Simulation summary

1. β-Si3N4(0001) with 6.0 OH and 6.0 NH per nm², reaction O-H* + Ru(tmm)(CO)3 → O-Ru(CO)3(tmm·H)* (Ru(tmm)(CO)3 = tricarbonyl(trimethylenemethane)ruthenium), 1.50 nm² cell, gas at 10 Pa: transition-state theory on r²SCAN+rVV10 (remark: this method missed its lab check on sticking probabilities; a lower path may exist; the slab has a lower form) Arrhenius activation energy of the reaction from the adsorbed state (250 °C) 1.39 eV, log10 of the prefactor of the reaction from the adsorbed state in s⁻¹ (250 °C) 12.6, log10 of the rate constant of the reaction from the adsorbed state in s⁻¹ (250 °C) -0.8, log10 of the reverse rate constant in s⁻¹ (250 °C) 0.9, log10 of the forward rate per site in s⁻¹, ignoring the reverse reaction (250 °C) -8.6
2. bare copper(111), reaction Hf(OtBu)4 → C16H35HfO4* + H* (by C-H scission; Hf(OtBu)4 = tetrakis(tert-butoxo)hafnium), 1.48 nm² cell, gas at 10 Pa: transition-state theory on r²SCAN+rVV10 (remark: this method missed its lab check on sticking probabilities) Arrhenius activation energy of the reaction from the adsorbed state (250 °C) 1.12 eV, log10 of the prefactor of the reaction from the adsorbed state in s⁻¹ (250 °C) 12.7, log10 of the rate constant of the reaction from the adsorbed state in s⁻¹ (250 °C) 1.9, log10 of the reverse rate constant in s⁻¹ (250 °C) 6.6, log10 of the reaction probability per collision (250 °C) -4.5
3. a-SiO₂ with a surface OH coverage of 4.1 per nm², reaction O-[C3H9Si]* + Ru(EtCp)2 → O-Ru(EtCp)* + [C3H9Si]EtCp (Ru(EtCp)2 = bis(ethylcyclopentadienyl)ruthenium) at a full inhibitor layer of (diethylamino)trimethylsilane (bound by SiMe3(NEt2) + H* → SiC3H9* + C4H11N; 2.8 per nm²), 1.45 nm² cell, gas at 10 Pa: transition-state theory on HSE06-D3(BJ)//r²SCAN+rVV10 (remark: not checked against measurements; a structure isn't fully relaxed; from a constrained structure, not a true saddle; one patch of a glass that a learned potential made; the slab has a lower form; with estimated vibrations) Arrhenius activation energy of the reaction from the adsorbed state (250 °C) 2.96 eV, log10 of the rate constant of the reaction from the adsorbed state in s⁻¹ (250 °C) -17.5, log10 of the reaction probability per collision (250 °C) -30.6
4. bare ruthenium(0001), reaction RuO4 → RuO3* + O* at a full inhibitor layer of CF3COOH (bound by CF3COOH → C2O2F3* + ½ H2; 6.3 per nm²), 1.57 nm² cell, gas at 10 Pa: transition-state theory on rev-vdW-DF2//r²SCAN+rVV10 (remark: not checked against measurements; from a constrained structure, not a true saddle; the inhibitors move aside, over an unknown barrier; the rate leaves out the wait in a deeper state, so may be far too fast; the top may be a constrained point on the way into the layer; with estimated vibrations) Arrhenius activation energy of the reaction from the adsorbed state (250 °C) 3.18 eV, log10 of the rate constant of the reaction from the adsorbed state in s⁻¹ (250 °C) -18.6, log10 of the reverse rate constant in s⁻¹ (250 °C) -35.1, log10 of the reaction probability per collision (250 °C) -33.2
5. a-Al₂O₃ with a surface OH coverage of 7.2 per nm², reaction Mo(MeCp)(CO)2(NO) → Mo(MeCp)(CO)(NO)* + CO (Mo(MeCp)(CO)2(NO) = dicarbonyl(methylcyclopentadienyl)(nitrosyl)molybdenum) at a full inhibitor layer of (dimethylamino)trimethylsilane (bound by SiMe3(NMe2) + H* → SiC3H9* + C2H7N; 2.7 per nm²), less one molecule per cell,, 1.11 nm² cell, gas at 10 Pa: transition-state theory on rev-vdW-DF2//r²SCAN+rVV10 (remark: not checked against measurements; from a constrained structure, not a true saddle; one patch of a glass that a learned potential made; the slab has a lower form; the true top may be higher; with estimated vibrations) Arrhenius activation energy of the reaction from the adsorbed state (250 °C) 0.85 eV, log10 of the rate constant of the reaction from the adsorbed state in s⁻¹ (250 °C) 4.9, log10 of the reverse rate constant in s⁻¹ (250 °C) 6.6, log10 of the reaction probability per collision (250 °C) -8.7
6. bare tungsten(110), reaction [C4H3N]H* + HfCl4 → [C4H3N]HfCl3* + HCl at a full inhibitor layer of pyrrole (bound by pyrrole → C4H4N* + ½ H2; 4.7 per nm²), 1.48 nm² cell, gas at 10 Pa: transition-state theory on optB88-vdW//r²SCAN+rVV10 (remark: not checked against measurements; with estimated vibrations) Arrhenius activation energy of the reaction from the adsorbed state (250 °C) 1.40 eV, log10 of the rate constant of the reaction from the adsorbed state in s⁻¹ (250 °C) -2.2, log10 of the reaction probability per collision (250 °C) -12.5
7. amorphous WO₃ with 4.1 OH/nm² (model of the native oxide on W), reaction [C4H12NSi]H* + MoO2Cl2 → [C4H12NSi]MoO2Cl* + HCl at a full inhibitor layer of bis(dimethylamino)dimethylsilane (bound by SiMe2(NMe2)2 + 2 H* → SiC4H13N* + C2H7N; 2.0 per nm²), 1.46 nm² cell, gas at 10 Pa: transition-state theory on r²SCAN+rVV10 (remark: not checked against measurements; from a constrained structure, not a true saddle; one patch of a glass that a learned potential made; other bonds change too; the reference layer relaxed to a lower form; with estimated vibrations) Arrhenius activation energy of the reaction from the adsorbed state (400 °C) 0.91 eV, log10 of the prefactor of the reaction from the adsorbed state in s⁻¹ (400 °C) 13.2, log10 of the rate constant of the reaction from the adsorbed state in s⁻¹ (400 °C) 6.4, log10 of the reaction probability per collision (400 °C) -5.0
8. bare molybdenum(110), reaction Hf(NMe2)4 → C8H23HfN4* + H* (by C-H scission; Hf(NMe2)4 = tetrakis(dimethylamido)hafnium) at a full inhibitor layer of bis(dimethylamino)dimethylsilane (bound by SiMe2(NMe2)2 → SiC6H17N2* + ½ H2; 2.0 per nm²), 1.54 nm² cell, gas at 10 Pa: transition-state theory on rev-vdW-DF2//r²SCAN+rVV10 (remark: not checked against measurements; an unconfirmed saddle; the inhibitors move aside, over an unknown barrier; with estimated vibrations) Arrhenius activation energy of the reaction from the adsorbed state (250 °C) 1.51 eV, log10 of the rate constant of the reaction from the adsorbed state in s⁻¹ (250 °C) -5.4, log10 of the reaction probability per collision (250 °C) -20.2
9. TiN(100) (clean surface), reaction Mo(PhEt)2 → C16H19Mo* + H* (by C-H scission, on the surface's metal atoms; Mo(PhEt)2 = bis(ethylbenzene)molybdenum) at a full inhibitor layer of trimethoxy(propyl)silane (bound by Si(nPr)(OMe)3 → SiC5H13O2* + CH3O*; 1.7 per nm²), less one molecule per cell,, 1.78 nm² cell, gas at 10 Pa: transition-state theory on optB88-vdW//r²SCAN+rVV10 (remark: not checked against measurements; an unconfirmed saddle; its electronic state is in doubt; with estimated vibrations) Arrhenius activation energy of the reaction from the adsorbed state (250 °C) 1.14 eV, log10 of the rate constant of the reaction from the adsorbed state in s⁻¹ (250 °C) 1.9, log10 of the reverse rate constant in s⁻¹ (250 °C) -1.8, log10 of the reaction probability per collision (250 °C) -6.4
10. a-TiO₂ with a surface OH coverage of 4.1 per nm², reaction O-H* + TiCl4 → O-TiCl3* + HCl at a full inhibitor layer of butanethiol (bound by BuSH + OH* → C4H9S* + H2O; 2.7 per nm²), 1.46 nm² cell, gas at 10 Pa: transition-state theory on r²SCAN+rVV10 (remark: not checked against measurements; an unconfirmed saddle; one patch of a glass that a learned potential made; with estimated vibrations) Arrhenius activation energy of the reaction from the adsorbed state (250 °C) 0.92 eV, log10 of the prefactor of the reaction from the adsorbed state in s⁻¹ (250 °C) 13.1, log10 of the rate constant of the reaction from the adsorbed state in s⁻¹ (250 °C) 4.2, log10 of the reaction probability per collision (250 °C) 0.0
11. clean TiSi₂(001) with the C54 structure, reaction [C2H3O2]* + Ru(tmm)(CO)3 → [C2H3O2]Ru(tmm)(CO)2* + CO (Ru(tmm)(CO)3 = tricarbonyl(trimethylenemethane)ruthenium) at a full inhibitor layer of acetic acid (bound by AcOH → C2H3O2* + H*; 3.2 per nm²), less one molecule per cell,, 1.57 nm² cell, gas at 10 Pa: transition-state theory on r²SCAN+rVV10 (remark: not checked against measurements; an unconfirmed saddle; the slab has a lower form; with estimated vibrations) Arrhenius activation energy of the reaction from the adsorbed state (250 °C) 1.16 eV, log10 of the prefactor of the reaction from the adsorbed state in s⁻¹ (250 °C) 13.1, log10 of the rate constant of the reaction from the adsorbed state in s⁻¹ (250 °C) 1.9, log10 of the reverse rate constant in s⁻¹ (250 °C) 12.4, log10 of the reaction probability per collision (250 °C) -11.6
12. bare Ir(111), reaction MoOCl4 → MoOCl3* + Cl*, 1.02 nm² cell, gas at 10 Pa: transition-state theory on rev-vdW-DF2//r²SCAN+rVV10 (remark: this method missed its lab check on sticking probabilities; a lower, reacted state exists; other bonds change too; the adsorbed molecule has a nearly broken bond) Arrhenius activation energy of the reaction from the adsorbed state (250 °C) 0.18 eV, log10 of the rate constant of the reaction from the adsorbed state in s⁻¹ (250 °C) 11.1, log10 of the forward rate per site in s⁻¹, ignoring the reverse reaction (250 °C) 4.2
13. a-HfO₂ with a surface OH coverage of 6.7 per nm², reaction O-H* + Hf(NMe2)4 → O-Hf(NMe2)3* + HNMe2 (Hf(NMe2)4 = tetrakis(dimethylamido)hafnium) at a full inhibitor layer of pyrrole (bound by pyrrole + OH* → C4H4N* + H2O; 3.3 per nm²), less one molecule per cell,, 1.19 nm² cell, gas at 10 Pa: transition-state theory on optB88-vdW//r²SCAN+rVV10 (remark: not checked against measurements; from a constrained structure, not a true saddle; one patch of a glass that a learned potential made; the top may be a constrained point on the way into the layer; with estimated vibrations) Arrhenius activation energy of the reaction from the adsorbed state (250 °C) 0.33 eV, log10 of the rate constant of the reaction from the adsorbed state in s⁻¹ (250 °C) 4.3, log10 of the reverse rate constant in s⁻¹ (250 °C) -0.5, log10 of the reaction probability per collision (250 °C) -2.3
14. Cu2O(100) with 5.6 bridging OH per nm² (a model of copper's native oxide), reaction Ru(EtCp)2 → C14H17Ru* + H* (by C-H scission, and then H2O leaves to the gas; Ru(EtCp)2 = bis(ethylcyclopentadienyl)ruthenium) at a full inhibitor layer of aniline (bound by aniline + OH* → C6H6N* + H2O; 4.2 per nm²), less one molecule per cell,, 1.43 nm² cell, gas at 10 Pa: transition-state theory on HSE06-D3(BJ)//r²SCAN+rVV10 (remark: not checked against measurements; an unconfirmed saddle; with estimated vibrations) Arrhenius activation energy of the reaction from the adsorbed state (250 °C) 1.31 eV, log10 of the rate constant of the reaction from the adsorbed state in s⁻¹ (250 °C) -0.2, log10 of the reverse rate constant in s⁻¹ (250 °C) 10.2, log10 of the reaction probability per collision (250 °C) -15.3